Crystal & Symmetry & Method & Shear modulus [GPa] & Young's modulus [GPa] & Poisson ratio & Density [g/cm³] & Hydrostatic bulk modulus [GPa] & Universal anisotropy index \\
\hline
Ca2LaRh2 & Immm & r²SCAN & 19.6 & 52.3 & 0.33 & 5.69 & 44.0 & 1.5 \\